Relaxed structures from a DFT study of the C vacancy at the C core of the basal 90° Shockley partial in SiC (P63mc)

They can include metastable forms and reference structures, such as a clean host or a free molecule. Learned potentials proposed many of the starting structures, and made any amorphous part.

The defect in the dipole's cell (C447Si448, charge -2, net moment 2 μB), relaxed in r2SCAN:
895
Lattice="19.5304 -20.1947 -1.4829 17.7455 20.1947 1.5496 0 0 12.3107" pbc="T T T"
C 19.107 -17.973 -0.008
Si 20.907 -17.354 -0.008
C 20.989 -15.457 0.008
C 15.693 -15.422 0.003
Si 17.465 -14.803 0.009
Si 22.784 -14.839 0.011
C 17.501 -12.908 0.023
C 22.819 -12.93 0.029
Si 15.737 -12.274 0.022
Si 21.046 -12.292 0.028
Si 26.393 -12.328 0.044
C 10.428 -10.408 0.025
C 15.735 -10.393 0.033
C 21.054 -10.396 0.041
Si 13.961 -9.771 0.032
Si 19.274 -9.762 0.04
Si 24.621 -9.754 0.048
C 8.646 -7.939 0.014
C 13.937 -7.891 0.042
Si 10.411 -7.323 0.03
Si 15.693 -7.253 0.049
C 10.397 -5.465 0.041
C 31.81 -5.318 0.038
Si 6.92 -4.852 -0.002
Si 28.178 -4.567 0.042
C 6.964 -3.002 -0.004
C 33.734 -2.813 0.016
C 28.169 -2.595 0.017
Si 5.284 -2.272 -0.04
Si 31.966 -2.146 0.003
C 26.4 -10.406 0.05
C 19.25 -7.865 0.052
C 24.616 -7.836 0.058
C 29.971 -7.827 0.053
Si 21.023 -7.232 0.057
Si 26.399 -7.177 0.061
C 15.64 -5.371 0.064
C 20.967 -5.341 0.071
C 26.383 -5.257 0.071
Si 12.132 -4.794 0.06
Si 17.388 -4.725 0.069
Si 22.737 -4.692 0.078
C 12.077 -2.925 0.083
C 17.273 -2.834 0.084
C 22.618 -2.801 0.099
Si 10.316 -2.324 0.094
Si 15.472 -2.215 0.087
Si 20.792 -2.186 0.092
Si 26.217 -2.064 0.108
C 10.098 -0.516 0.147
C 15.246 -0.332 0.104
C 20.569 -0.303 0.104
Si 13.401 0.271 0.128
Si 18.768 0.322 0.095
Si 24.038 0.365 0.148
C 25.814 -0.222 0.229
C 7.894 -0.587 1.396
C 29.641 -0.189 1.383
Si 4.699 0.272 1.437
Si 18.249 -17.336 1.533
C 23.661 -15.481 1.55
C 18.333 -15.442 1.546
Si 14.834 -14.775 1.544
C 7.776 -5.487 1.545
C 4.402 -2.891 1.506
Si 7.828 -2.392 1.529
Si 2.688 -2.221 1.494
Si 29.209 -2.037 1.527
C 2.883 -0.327 1.464
C 34.88 -0.292 1.523
Si 36.68 0.329 1.533
Si 31.415 0.385 1.474
C 4.928 2.164 1.466
C 31.591 2.277 1.524
Si 6.778 2.717 1.452
Si 33.361 2.881 1.537
Si 28.167 3.016 1.538
C 6.826 4.645 1.494
Si 8.631 5.264 1.545
C 8.639 7.206 1.547
C 12.206 9.775 1.548
Si 10.429 10.436 1.541
C 15.797 12.308 1.537
C 21.096 12.28 1.547
Si 17.581 12.93 1.538
Si 12.239 12.976 1.533
C 17.639 14.821 1.524
C 22.896 14.757 1.538
Si 19.429 15.448 1.523
Si 14.095 15.486 1.518
C 19.544 17.343 1.501
Si 17.804 17.993 1.497
Si 20.116 -14.818 1.55
C 25.493 -12.958 1.577
C 14.858 -12.89 1.558
C 20.155 -12.917 1.565
Si 13.091 -12.267 1.558
Si 18.386 -12.285 1.564
Si 23.717 -12.305 1.573
C 13.085 -10.398 1.568
C 18.389 -10.395 1.576
C 23.727 -10.397 1.584
Si 11.31 -9.793 1.564
Si 16.613 -9.763 1.575
Si 21.944 -9.759 1.583
Si 27.291 -9.753 1.592
C 11.295 -7.927 1.568
C 16.586 -7.873 1.586
C 21.928 -7.855 1.594
C 27.295 -7.823 1.598
Si 7.767 -7.34 1.551
Si 13.048 -7.285 1.582
Si 18.35 -7.242 1.592
Si 23.707 -7.211 1.599
Si 29.078 -7.169 1.59
C 13.011 -5.414 1.599
C 18.293 -5.355 1.606
C 23.665 -5.314 1.613
C 29.091 -5.235 1.582
Si 9.534 -4.873 1.586
Si 14.744 -4.744 1.605
Si 20.052 -4.714 1.612
Si 30.922 -4.656 1.575
Si 25.445 -4.642 1.618
C 9.541 -3.031 1.622
C 14.643 -2.855 1.625
C 19.931 -2.822 1.627
C 31 -2.759 1.551
C 25.348 -2.747 1.644
Si 12.85 -2.249 1.634
Si 18.122 -2.2 1.624
Si 23.485 -2.153 1.641
Si 34.665 -2.185 1.551
C 17.914 -0.315 1.632
Si 16.098 0.307 1.636
Si 21.415 0.337 1.645
C 10.491 2.083 1.61
C 15.94 2.202 1.615
C 21.25 2.23 1.619
C 26.431 2.389 1.621
Si 12.292 2.754 1.61
Si 17.702 2.836 1.611
Si 22.991 2.874 1.621
C 12.236 4.664 1.581
C 17.618 4.726 1.593
C 22.924 4.762 1.598
C 28.181 4.871 1.552
Si 14.02 5.326 1.583
Si 19.383 5.364 1.593
Si 24.669 5.429 1.59
Si 29.949 5.452 1.553
C 13.993 7.237 1.568
C 19.342 7.258 1.577
C 24.645 7.303 1.578
C 29.955 7.325 1.567
Si 12.204 7.859 1.56
Si 17.561 7.878 1.572
Si 22.873 7.896 1.577
Si 28.18 7.926 1.568
C 17.551 9.77 1.557
C 22.858 9.769 1.566
Si 15.776 10.407 1.551
Si 21.089 10.396 1.56
Si 26.398 10.391 1.57
Si 22.867 12.887 1.551
C 12.551 -0.376 1.701
C 23.203 -0.279 1.676
Si 10.605 0.174 1.733
Si 26.634 0.531 1.805
Si 7.321 0.21 2.888
Si 28.817 0.543 2.891
Si 5.299 -2.263 3.035
C 5.494 -0.365 2.993
C 32.247 -0.262 3.024
Si 2.049 0.314 3.009
C 7.651 2.099 3.009
C 2.238 2.207 3.016
Si 4.055 2.815 3.012
Si 5.936 5.314 3.039
C 16.889 17.36 3.042
C 19.106 -17.972 3.074
Si 20.906 -17.352 3.078
C 20.99 -15.456 3.089
C 15.692 -15.422 3.081
Si 17.465 -14.803 3.086
Si 22.785 -14.837 3.095
C 17.501 -12.907 3.1
C 22.82 -12.929 3.11
Si 15.737 -12.274 3.099
Si 21.046 -12.292 3.107
Si 26.392 -12.326 3.125
C 10.429 -10.409 3.102
C 15.735 -10.394 3.111
C 21.054 -10.395 3.119
C 26.399 -10.404 3.129
Si 13.961 -9.773 3.109
Si 19.273 -9.761 3.117
Si 24.621 -9.753 3.126
C 8.646 -7.948 3.093
C 13.937 -7.895 3.119
C 19.25 -7.865 3.129
C 24.616 -7.835 3.136
C 29.971 -7.826 3.13
Si 10.414 -7.34 3.109
Si 15.693 -7.254 3.127
Si 21.022 -7.232 3.135
Si 26.399 -7.177 3.139
C 10.402 -5.49 3.123
C 15.641 -5.372 3.141
C 20.967 -5.341 3.148
C 26.383 -5.257 3.149
C 31.81 -5.318 3.116
Si 6.92 -4.863 3.077
Si 12.129 -4.804 3.141
Si 17.389 -4.725 3.147
Si 28.179 -4.567 3.119
C 6.973 -3.01 3.06
C 33.735 -2.812 3.095
C 28.17 -2.595 3.095
Si 31.966 -2.146 3.081
Si 34.038 0.348 3.059
C 34.21 2.24 3.075
C 29.01 2.4 3.061
Si 9.53 2.668 3.116
Si 15.018 2.814 3.148
Si 30.766 2.941 3.068
C 9.525 4.613 3.104
C 14.938 4.709 3.126
C 20.279 4.738 3.135
C 25.548 4.831 3.13
C 30.815 4.82 3.089
Si 11.318 5.286 3.112
Si 16.712 5.352 3.127
Si 22.035 5.381 3.133
Si 27.303 5.466 3.099
C 11.312 7.215 3.1
C 16.673 7.251 3.112
C 21.998 7.268 3.118
C 27.297 7.33 3.105
Si 9.532 7.858 3.086
Si 14.886 7.871 3.105
Si 20.223 7.882 3.114
Si 25.522 7.915 3.114
C 9.537 9.784 3.08
C 14.882 9.771 3.091
C 20.207 9.765 3.101
C 25.512 9.777 3.109
Si 13.104 10.415 3.085
Si 18.438 10.402 3.094
Si 23.739 10.388 3.104
C 13.124 12.327 3.074
C 18.453 12.296 3.08
C 23.738 12.261 3.093
Si 14.917 12.944 3.073
Si 20.229 12.915 3.082
C 14.971 14.839 3.06
C 20.277 14.8 3.069
Si 22.057 15.413 3.073
Si 16.773 15.464 3.06
Si 22.737 -4.692 3.155
C 12.069 -2.922 3.172
C 17.274 -2.834 3.161
C 22.618 -2.801 3.176
Si 10.297 -2.385 3.196
Si 15.476 -2.215 3.163
Si 20.792 -2.186 3.168
Si 26.217 -2.064 3.186
C 15.25 -0.331 3.183
C 20.57 -0.304 3.179
Si 13.409 0.273 3.207
Si 18.769 0.322 3.168
Si 24.039 0.365 3.225
C 13.245 2.169 3.155
C 18.608 2.216 3.152
C 23.866 2.259 3.165
Si 20.36 2.85 3.153
Si 25.574 2.963 3.157
C 25.815 -0.222 3.307
C 9.853 -0.56 3.454
C 8.267 -0.558 4.225
Si 7.873 -2.388 4.549
C 29.64 -0.189 4.46
Si 4.7 0.29 4.532
Si 6.77 2.772 4.546
Si 18.246 -17.334 4.612
C 23.664 -15.48 4.636
C 18.332 -15.441 4.624
Si 14.834 -14.776 4.622
Si 20.115 -14.816 4.629
C 14.858 -12.891 4.636
C 20.154 -12.915 4.643
Si 13.091 -12.268 4.636
Si 18.385 -12.284 4.642
C 13.087 -10.4 4.646
Si 11.311 -9.798 4.643
C 11.297 -7.935 4.65
Si 7.765 -7.349 4.629
C 7.775 -5.499 4.621
C 4.412 -2.886 4.577
C 30.999 -2.759 4.629
Si 2.693 -2.218 4.573
Si 34.664 -2.185 4.632
Si 29.208 -2.037 4.604
C 2.889 -0.323 4.553
C 34.88 -0.292 4.605
Si 36.68 0.33 4.619
Si 31.414 0.385 4.552
C 4.927 2.182 4.554
C 31.59 2.277 4.602
Si 33.361 2.881 4.614
Si 28.167 3.016 4.616
C 6.821 4.676 4.585
C 28.181 4.871 4.63
Si 8.631 5.281 4.628
Si 29.949 5.451 4.631
C 8.64 7.215 4.626
C 13.995 7.24 4.646
C 29.956 7.324 4.644
Si 12.206 7.863 4.636
Si 17.562 7.879 4.649
Si 28.181 7.925 4.645
C 12.207 9.777 4.625
C 17.55 9.77 4.635
C 22.857 9.766 4.644
Si 10.429 10.437 4.619
Si 15.776 10.407 4.628
Si 21.088 10.394 4.638
Si 26.398 10.385 4.648
C 15.797 12.308 4.615
C 21.094 12.278 4.624
Si 17.58 12.93 4.616
Si 22.866 12.882 4.628
Si 12.239 12.976 4.611
C 17.636 14.821 4.603
C 22.895 14.752 4.616
Si 19.425 15.448 4.604
Si 14.095 15.486 4.597
C 19.535 17.343 4.588
Si 17.797 17.993 4.581
C 17.99 19.888 4.561
C 25.494 -12.958 4.663
Si 23.718 -12.304 4.654
C 18.389 -10.394 4.653
C 23.728 -10.396 4.662
Si 16.612 -9.763 4.652
Si 21.944 -9.759 4.661
Si 27.291 -9.751 4.671
C 16.586 -7.873 4.664
C 21.928 -7.855 4.672
C 27.295 -7.822 4.675
Si 13.05 -7.29 4.66
Si 18.35 -7.242 4.67
Si 23.707 -7.211 4.677
Si 29.078 -7.168 4.668
C 13.015 -5.419 4.675
C 18.293 -5.355 4.683
C 23.665 -5.313 4.69
C 29.091 -5.235 4.66
Si 9.536 -4.908 4.67
Si 14.748 -4.747 4.683
Si 20.053 -4.714 4.689
Si 30.922 -4.656 4.653
Si 25.445 -4.642 4.695
C 9.549 -3.081 4.716
C 14.65 -2.856 4.702
C 19.933 -2.822 4.704
C 25.348 -2.747 4.722
Si 12.863 -2.255 4.714
Si 18.126 -2.201 4.7
Si 23.486 -2.153 4.718
C 17.924 -0.316 4.706
Si 16.114 0.309 4.707
Si 21.415 0.337 4.721
C 10.514 2.085 4.687
C 15.946 2.204 4.688
C 21.25 2.23 4.696
C 26.431 2.389 4.698
Si 12.308 2.766 4.683
Si 17.706 2.837 4.686
Si 22.991 2.874 4.699
C 12.242 4.672 4.658
C 17.62 4.728 4.669
C 22.924 4.762 4.676
Si 14.024 5.331 4.66
Si 19.384 5.365 4.67
Si 24.669 5.429 4.668
C 19.342 7.258 4.655
C 24.646 7.302 4.655
Si 22.872 7.894 4.655
C 12.577 -0.374 4.777
C 23.204 -0.279 4.753
Si 10.695 0.181 4.886
Si 26.633 0.531 4.884
Si 7.492 0.21 5.842
C 5.62 -0.363 6.011
Si 28.816 0.543 5.969
Si 6.93 -4.848 6.145
C 6.999 -2.98 6.103
Si 5.324 -2.255 6.093
C 32.244 -0.261 6.102
Si 2.069 0.316 6.099
Si 34.034 0.349 6.137
C 7.697 2.103 6.06
C 2.246 2.209 6.101
C 29.01 2.4 6.139
Si 4.067 2.815 6.102
Si 30.766 2.941 6.145
Si 5.941 5.313 6.133
C 14.971 14.839 6.139
C 20.28 14.802 6.147
Si 22.06 15.417 6.149
Si 16.773 15.464 6.14
C 16.888 17.361 6.124
C 19.105 -17.97 6.15
Si 20.905 -17.349 6.154
C 20.988 -15.453 6.167
C 15.692 -15.422 6.159
Si 17.464 -14.802 6.164
Si 22.783 -14.836 6.174
C 17.501 -12.907 6.178
C 22.818 -12.928 6.188
Si 15.736 -12.274 6.177
Si 21.045 -12.291 6.185
Si 26.394 -12.323 6.205
C 10.429 -10.408 6.182
C 15.735 -10.393 6.189
C 21.054 -10.395 6.196
C 26.401 -10.402 6.208
Si 13.96 -9.773 6.188
Si 19.273 -9.761 6.195
Si 24.621 -9.752 6.204
C 8.645 -7.945 6.175
C 13.937 -7.893 6.2
C 19.25 -7.865 6.207
C 24.616 -7.835 6.214
C 29.971 -7.825 6.208
Si 10.417 -7.346 6.192
Si 15.693 -7.255 6.205
Si 21.023 -7.232 6.212
Si 26.399 -7.177 6.217
C 10.409 -5.5 6.207
C 15.642 -5.373 6.22
C 20.968 -5.342 6.226
C 26.383 -5.257 6.227
C 31.81 -5.318 6.194
Si 12.138 -4.812 6.219
Si 17.391 -4.726 6.225
Si 22.738 -4.692 6.233
Si 28.178 -4.567 6.197
C 12.091 -2.934 6.247
C 17.279 -2.835 6.239
C 33.733 -2.812 6.173
C 28.169 -2.595 6.172
Si 15.484 -2.217 6.241
Si 20.794 -2.186 6.245
Si 31.965 -2.146 6.159
Si 18.774 0.322 6.244
C 13.265 2.178 6.225
C 18.609 2.216 6.229
C 34.208 2.241 6.153
C 23.865 2.259 6.243
Si 9.565 2.695 6.187
Si 15.032 2.822 6.222
Si 20.361 2.851 6.231
Si 25.573 2.963 6.235
C 9.537 4.629 6.178
C 14.945 4.715 6.203
C 20.28 4.739 6.212
C 25.548 4.831 6.208
C 30.815 4.82 6.166
Si 11.329 5.299 6.189
Si 16.717 5.355 6.204
Si 22.036 5.381 6.211
Si 27.304 5.466 6.177
C 11.315 7.223 6.177
C 16.676 7.254 6.19
C 21.999 7.269 6.196
C 27.297 7.33 6.183
Si 9.534 7.863 6.165
Si 14.889 7.874 6.182
Si 20.223 7.883 6.192
Si 25.522 7.914 6.192
C 9.538 9.787 6.158
C 14.883 9.773 6.169
C 20.207 9.766 6.179
C 25.512 9.776 6.188
Si 13.105 10.418 6.162
Si 18.438 10.403 6.172
Si 23.738 10.386 6.182
C 13.125 12.328 6.152
C 18.454 12.297 6.158
C 23.737 12.257 6.17
Si 14.917 12.945 6.151
Si 20.23 12.916 6.16
C 22.619 -2.801 6.253
Si 10.33 -2.405 6.269
Si 26.217 -2.064 6.263
C 15.277 -0.331 6.251
C 20.572 -0.304 6.257
Si 13.46 0.283 6.272
Si 24.037 0.365 6.303
C 25.814 -0.222 6.385
C 9.938 -0.576 6.522
C 8.396 -0.562 7.192
C 29.638 -0.189 7.538
C 4.44 -2.878 7.646
Si 7.894 -2.37 7.603
Si 2.717 -2.216 7.647
C 2.955 -0.324 7.621
Si 4.828 0.274 7.609
Si 31.413 0.385 7.63
C 4.968 2.168 7.631
Si 6.821 2.711 7.633
C 18.001 19.889 7.645
Si 18.245 -17.334 7.689
C 18.331 -15.441 7.702
Si 14.833 -14.775 7.7
Si 20.113 -14.815 7.706
C 25.496 -12.963 7.737
C 14.858 -12.89 7.714
C 20.153 -12.915 7.721
Si 13.091 -12.267 7.713
Si 18.384 -12.284 7.72
Si 23.719 -12.306 7.73
C 13.086 -10.399 7.724
C 18.389 -10.394 7.731
C 23.729 -10.397 7.74
Si 11.311 -9.795 7.725
Si 16.613 -9.763 7.73
Si 21.945 -9.759 7.738
Si 27.292 -9.75 7.749
C 11.297 -7.93 7.735
C 16.587 -7.873 7.742
C 21.929 -7.855 7.75
Si 7.764 -7.333 7.708
Si 13.049 -7.286 7.742
Si 18.351 -7.242 7.747
Si 29.078 -7.168 7.746
C 7.774 -5.474 7.701
C 29.09 -5.234 7.738
Si 9.54 -4.898 7.747
Si 30.922 -4.656 7.73
C 30.998 -2.759 7.707
Si 34.664 -2.185 7.708
Si 29.207 -2.037 7.682
C 34.878 -0.291 7.68
Si 36.677 0.332 7.693
C 10.557 2.109 7.744
C 31.589 2.277 7.68
Si 33.36 2.882 7.692
Si 28.166 3.016 7.694
C 6.843 4.642 7.671
C 12.256 4.687 7.733
C 17.622 4.729 7.747
C 28.18 4.871 7.708
Si 8.641 5.282 7.707
Si 14.034 5.339 7.737
Si 19.385 5.366 7.748
Si 24.669 5.429 7.746
Si 29.949 5.451 7.709
C 8.642 7.216 7.703
C 14 7.246 7.723
C 19.343 7.259 7.733
C 24.645 7.302 7.734
C 29.955 7.324 7.722
Si 12.21 7.868 7.714
Si 17.563 7.881 7.727
Si 22.872 7.895 7.734
Si 28.181 7.926 7.724
C 12.208 9.78 7.703
C 17.551 9.772 7.713
C 22.857 9.767 7.723
Si 10.43 10.439 7.697
Si 15.777 10.408 7.707
Si 21.09 10.397 7.716
Si 26.397 10.387 7.728
C 15.798 12.309 7.693
C 21.098 12.282 7.702
Si 17.582 12.931 7.694
Si 22.87 12.888 7.705
Si 12.239 12.976 7.689
C 17.64 14.822 7.681
C 22.904 14.761 7.691
Si 19.43 15.45 7.683
Si 14.095 15.486 7.675
C 19.545 17.345 7.667
Si 17.804 17.994 7.661
C 27.295 -7.821 7.753
Si 23.707 -7.211 7.755
C 13.013 -5.413 7.76
C 18.295 -5.356 7.761
C 23.665 -5.313 7.768
Si 14.75 -4.747 7.763
Si 20.054 -4.714 7.767
Si 25.445 -4.642 7.773
C 9.555 -3.076 7.779
C 14.656 -2.857 7.782
C 19.935 -2.822 7.782
C 25.348 -2.747 7.8
Si 12.873 -2.253 7.791
Si 18.129 -2.201 7.778
Si 23.485 -2.153 7.796
C 12.651 -0.367 7.824
C 17.93 -0.316 7.784
C 23.202 -0.279 7.832
Si 16.125 0.311 7.786
Si 21.414 0.337 7.801
C 15.949 2.206 7.766
C 21.249 2.23 7.775
C 26.43 2.389 7.776
Si 12.335 2.786 7.754
Si 17.709 2.839 7.765
Si 22.99 2.874 7.777
C 22.924 4.762 7.754
Si 10.827 0.209 7.905
Si 26.632 0.53 7.962
Si 8.029 0.135 8.961
Si 28.816 0.543 9.047
C 5.691 -0.389 9.121
C 19.106 -17.971 9.224
Si 20.907 -17.352 9.225
C 20.988 -15.456 9.241
C 15.691 -15.422 9.237
Si 17.464 -14.802 9.242
Si 22.784 -14.839 9.246
C 8.645 -7.938 9.249
Si 6.95 -4.805 9.238
C 7.043 -2.901 9.211
C 33.733 -2.813 9.25
Si 5.338 -2.238 9.178
Si 31.965 -2.146 9.236
C 32.244 -0.261 9.179
Si 2.076 0.314 9.152
Si 34.034 0.349 9.214
C 7.805 2.05 9.165
C 2.249 2.208 9.167
C 34.207 2.241 9.23
C 29.01 2.4 9.217
Si 4.074 2.809 9.167
Si 30.765 2.942 9.223
C 4.136 4.71 9.189
C 30.814 4.82 9.244
Si 5.946 5.303 9.204
Si 9.535 7.861 9.244
C 9.538 9.786 9.236
C 14.883 9.774 9.248
Si 13.105 10.418 9.242
C 13.125 12.328 9.23
C 18.457 12.299 9.236
C 23.739 12.265 9.248
Si 14.917 12.945 9.229
Si 20.235 12.919 9.237
C 14.972 14.839 9.216
C 20.289 14.806 9.223
Si 22.072 15.426 9.224
Si 16.773 15.464 9.216
C 16.888 17.36 9.199
C 17.5 -12.907 9.256
C 22.819 -12.931 9.264
Si 15.736 -12.274 9.255
Si 21.046 -12.292 9.262
Si 26.394 -12.327 9.279
C 10.428 -10.407 9.26
C 15.735 -10.393 9.267
C 21.054 -10.395 9.274
C 26.401 -10.405 9.284
Si 13.961 -9.772 9.266
Si 19.274 -9.762 9.273
Si 24.622 -9.753 9.282
C 13.939 -7.894 9.277
C 19.25 -7.865 9.285
C 24.616 -7.835 9.292
C 29.971 -7.826 9.286
Si 10.413 -7.329 9.275
Si 15.694 -7.255 9.283
Si 21.023 -7.233 9.29
Si 26.399 -7.177 9.294
C 10.397 -5.475 9.294
C 15.644 -5.373 9.298
C 20.968 -5.342 9.304
C 26.383 -5.257 9.304
C 31.81 -5.318 9.272
Si 12.123 -4.788 9.297
Si 17.392 -4.726 9.303
Si 22.738 -4.692 9.311
Si 28.178 -4.567 9.275
C 12.053 -2.901 9.32
C 17.282 -2.835 9.316
C 22.618 -2.801 9.332
C 28.169 -2.595 9.25
Si 10.277 -2.319 9.32
Si 15.488 -2.215 9.32
Si 20.793 -2.186 9.324
Si 26.216 -2.064 9.341
C 15.29 -0.33 9.328
C 20.57 -0.304 9.337
Si 18.77 0.322 9.327
C 13.268 2.181 9.305
C 18.607 2.216 9.309
C 23.865 2.259 9.321
Si 9.617 2.72 9.266
Si 15.033 2.823 9.302
Si 20.36 2.851 9.31
Si 25.573 2.963 9.313
C 9.556 4.642 9.252
C 14.947 4.717 9.282
C 20.279 4.739 9.291
C 25.548 4.831 9.286
Si 11.34 5.307 9.267
Si 16.718 5.356 9.283
Si 22.035 5.381 9.29
Si 27.303 5.466 9.255
C 11.32 7.227 9.254
C 16.677 7.255 9.268
C 21.999 7.269 9.275
C 27.297 7.331 9.261
Si 14.89 7.876 9.262
Si 20.224 7.884 9.271
Si 25.522 7.915 9.27
C 20.209 9.769 9.258
C 25.512 9.778 9.267
Si 18.439 10.404 9.251
Si 23.739 10.391 9.26
C 9.931 -0.445 9.406
Si 13.478 0.285 9.35
Si 24.037 0.365 9.381
C 25.813 -0.222 9.463
C 29.639 -0.189 10.616
Si 4.769 0.267 10.641
C 4.426 -2.889 10.719
Si 2.708 -2.219 10.715
C 2.92 -0.327 10.677
Si 31.413 0.385 10.708
C 4.958 2.162 10.69
Si 6.819 2.695 10.692
C 6.841 4.632 10.732
C 19.548 17.343 10.734
Si 17.807 17.994 10.731
C 18.005 19.889 10.708
Si 18.247 -17.335 10.764
C 18.332 -15.442 10.778
Si 14.833 -14.775 10.778
Si 20.115 -14.817 10.782
C 25.495 -12.964 10.809
C 14.857 -12.89 10.791
C 20.154 -12.917 10.798
Si 13.09 -12.267 10.791
Si 18.385 -12.284 10.797
Si 23.719 -12.307 10.805
C 13.086 -10.398 10.802
C 18.389 -10.395 10.809
C 23.728 -10.398 10.817
Si 11.31 -9.793 10.801
Si 16.613 -9.763 10.808
Si 21.945 -9.76 10.816
Si 27.292 -9.752 10.825
C 11.297 -7.928 10.808
C 16.587 -7.873 10.82
C 21.929 -7.855 10.827
C 27.295 -7.822 10.831
Si 7.768 -7.33 10.782
Si 13.049 -7.282 10.815
Si 18.351 -7.242 10.825
Si 23.708 -7.211 10.832
Si 29.078 -7.168 10.824
C 7.776 -5.472 10.778
C 13.012 -5.409 10.828
C 18.294 -5.355 10.84
C 23.665 -5.314 10.846
C 29.091 -5.235 10.815
Si 9.518 -4.838 10.822
Si 14.747 -4.744 10.837
Si 20.053 -4.714 10.846
Si 30.922 -4.656 10.808
C 30.999 -2.759 10.785
Si 7.814 -2.254 10.828
Si 34.666 -2.185 10.783
Si 29.208 -2.037 10.76
C 34.881 -0.292 10.755
Si 36.682 0.33 10.763
C 10.55 2.113 10.826
C 15.943 2.204 10.849
C 31.59 2.277 10.757
Si 12.326 2.778 10.839
Si 17.704 2.837 10.846
Si 33.36 2.882 10.77
Si 28.167 3.016 10.772
C 12.254 4.681 10.813
C 17.62 4.728 10.826
C 22.924 4.762 10.832
C 28.18 4.871 10.786
Si 8.639 5.27 10.782
Si 14.031 5.336 10.817
Si 19.384 5.365 10.826
Si 24.669 5.429 10.824
Si 29.949 5.452 10.786
C 8.641 7.209 10.78
C 13.998 7.244 10.801
C 19.342 7.259 10.811
C 24.645 7.303 10.812
C 29.955 7.325 10.8
Si 12.208 7.864 10.795
Si 17.562 7.88 10.806
Si 22.873 7.896 10.811
Si 28.18 7.927 10.802
C 12.208 9.778 10.782
C 17.551 9.771 10.791
C 22.858 9.77 10.8
Si 10.429 10.437 10.776
Si 15.777 10.408 10.785
Si 21.092 10.401 10.794
Si 26.397 10.391 10.804
C 15.798 12.309 10.771
C 21.104 12.289 10.78
Si 17.583 12.931 10.771
Si 22.878 12.901 10.783
Si 12.239 12.976 10.767
C 17.64 14.822 10.757
C 22.92 14.782 10.769
Si 19.432 15.45 10.757
Si 14.095 15.486 10.752
Si 25.445 -4.642 10.851
C 9.509 -2.973 10.858
C 14.65 -2.855 10.852
C 19.933 -2.822 10.861
C 25.347 -2.747 10.878
Si 12.863 -2.245 10.86
Si 18.125 -2.2 10.859
Si 23.485 -2.153 10.874
C 12.621 -0.366 10.869
C 17.921 -0.315 10.868
C 23.202 -0.279 10.91
Si 10.751 0.207 10.929
Si 16.11 0.309 10.873
Si 21.413 0.337 10.879
C 21.249 2.23 10.853
C 26.431 2.389 10.854
Si 22.99 2.874 10.855
Si 26.633 0.53 11.039
Si 7.395 0.026 12.125
Si 28.816 0.543 12.125
C 5.503 -0.389 12.195
Si 2.066 0.311 12.225
C 7.694 2.006 12.208
C 2.246 2.204 12.241
Si 4.068 2.805 12.234
C 32.246 -0.261 12.256
Si 34.037 0.348 12.29
C 34.209 2.24 12.307
C 29.01 2.4 12.295
Si 9.55 2.643 12.335
Si 30.766 2.942 12.301
C 9.529 4.602 12.33
C 4.134 4.708 12.262
C 30.815 4.82 12.322
Si 5.943 5.303 12.269
Si 11.321 5.283 12.345
Si 27.303 5.466 12.332
C 11.312 7.213 12.332
C 16.674 7.252 12.346
C 27.296 7.331 12.339
Si 9.533 7.856 12.321
Si 14.887 7.872 12.34
Si 20.223 7.884 12.347
Si 25.522 7.916 12.347
C 9.538 9.783 12.314
C 14.883 9.772 12.326
C 20.208 9.768 12.333
C 25.512 9.78 12.343
Si 13.105 10.416 12.32
Si 18.439 10.403 12.328
Si 23.74 10.393 12.337
C 13.125 12.328 12.308
C 18.456 12.298 12.313
C 23.741 12.268 12.325
Si 14.917 12.945 12.307
Si 20.233 12.918 12.315
C 14.972 14.839 12.293
C 20.284 14.803 12.299
Si 22.065 15.421 12.3
Si 16.774 15.464 12.292
C 16.89 17.36 12.273
C 13.246 2.17 12.392
C 18.607 2.216 12.387
C 23.865 2.259 12.398
Si 15.018 2.813 12.385
Si 20.359 2.85 12.388
Si 25.573 2.963 12.391
C 14.94 4.709 12.361
C 20.279 4.738 12.369
C 25.548 4.831 12.364
Si 16.713 5.352 12.361
Si 22.035 5.381 12.367
C 21.998 7.269 12.352
C 17.999 19.888 13.785
